We ran r²SCAN on CaIn$_2$Sn$_2$ (space group Cmcm) and found that its bare plasma frequency ω$_{pl}$ is 5.60 eV, its rms Fermi velocity ⟨v_F²⟩^(1/2) is 7.75 ×10⁵ m/s, its ρλ is 13.5 ×10⁻¹⁶ Ω m², its plasma frequency along the direction where it is lowest is 5.30 eV, its largest principal value of ω$_p$ is 5.81 eV and its ρλ product along the best axis is 13.1 ×10⁻¹⁶ Ω m².